Computed values

LaPt2GeSi (space group P4/nmm), (100) slab, film thickness 6.5 Å
functional: PW91
WF: 4.0 eV

ScNbN2Br2, C dopant on a N site (site 2 of 2) in a sheet, with 25% carbon
functional: DFT (PBE)
remark: doubtful
WF: 6.8 eV

Ni3Te2 (space group P21/m), (001) surface, 15.2 Å film
functional: DFT (PBE)
WF: 4.6 eV

Ti2CuAl3 (space group Cm), (010) slab, film thickness 3.8 Å
functional: r2SCAN meta-GGA
WF: 4.0 eV

Rh3Co2Al5 (space group C2/m), (100) slab, film thickness 6.0 Å
functional: DFT (PBE)
WF: 4.5 eV

Pt3Ge2 (space group Cmcm), (100) slab, film thickness 7.1 Å
functional: DFT (PBE)
WF: 4.8 eV

Ca3Ag3P2As (space group P-62m), (10-10) slab, film thickness 18.1 Å
functional: LAK
remark: doubtful
WF: 2.5 eV

Ta2NbGe3Si3 (space group C2), (001) slab, film thickness 6.7 Å
functional: DFT (PBEsol)
WF: 4.3 eV

RbC8 (space group P6/mmm), (10-10) surface, 4.3 Å film
functional: DFT (PBE)
WF: 4.3 eV

PtSeTe (space group P3m1), (11-20) slab, film thickness 9.8 Å
functional: DFT-LDA
WF: 5.2 eV

LaIrGe3 (space group I4mm), (100) slab, film thickness 6.7 Å
functional: r2SCAN meta-GGA
WF: 4.1 eV

SrCd, (110) surface slab, ≈11 Å thick, Sr → Ca substitution at the outermost Sr sites
functional: DFT (PBEsol)
WF: 3.0 eV